Computed values

bare Al(111) substrate, ordered monolayer of the carboxylic acid C12H22O2 (R-COOH → RCOO* + ½ H2, R = undec-10-enyl), molecules packed at 3.63 per nm², 1 to a cell | rev-vdW-DF2 (remark: this kind of calculation missed its lab check) | monolayer height, measured from the uncoated surface's highest atom to the molecules' highest atom with H omitted: 11.6 Å
bare ZrN(100), ordered monolayer of the amine C18H39N (R-NH2 → RNH2*, R = octadecyl), 3.18 molecules per nm², 1 per cell | rev-vdW-DF2 (remark: this kind of calculation missed its lab check) | monolayer height, measured from the uncoated surface's highest atom to the molecules' highest atom with H omitted: 14.8 Å
bare RuAl(110) surface, ordered monolayer of the sulfonic acid C6H6O3S (R-SO3H → RSO3* + ½ H2, R = phenyl), molecules packed at 3.99 per nm², 2 to a cell | rev-vdW-DF2 (remark: this kind of calculation missed its lab check; r2SCAN+rVV10's magnetism here may be an artefact) | monolayer height, measured from the uncoated surface's highest atom to the molecules' highest atom with H omitted: 7.1 Å
TiO2 (anatase, (101) surface, no adsorbates), ordered monolayer of the phosphonic acid C6H6F9O3P (R-PO(OH)2 → RPO3H* + H*, R = 1H,1H,2H,2H-perfluorohexyl, H* on a surface anion), molecules packed at 2.58 per nm², 1 to a cell | rev-vdW-DF2 (remark: this kind of calculation missed its lab check) | monolayer height, measured from the uncoated surface's highest atom to the molecules' highest atom with H omitted: 7.8 Å
bare Rh(111) substrate, ordered monolayer of the alcohol C4H10O (R-OH → RO* + ½ H2, R = butyl), molecules packed at 4.02 per nm², 1 to a cell | rev-vdW-DF2 (remark: this kind of calculation missed its lab check) | monolayer height, measured from the uncoated surface's highest atom to the molecules' highest atom with H omitted: 5.5 Å
clean wurtzite ZnO(10-10), ordered monolayer of the phosphonic acid C12H24F3O3P (R-PO(OH)2 → RPO3H* + H*, R = 12,12,12-trifluorododecyl, H* on a surface anion), molecules packed at 2.39 per nm², 2 to a cell | rev-vdW-DF2 (remark: this kind of calculation missed its lab check; protons moved, so the layer isn't quite the equation's product) | monolayer height, measured from the uncoated surface's highest atom to the molecules' highest atom with H omitted: 11.6 Å